First-principles data

Crystal; Symmetry; Theory; Calculated band-gap energy [eV]
Si4C3Ge; Pmc21; DFT-HSE06; 1.28